{"compound": "Hf1 Pt2 S8 Sn1", "space_group": "P2/m, monoclinic", "method": "rev-vdW-DF2", "cell volume per atom [Å³ per atom]": 20.6}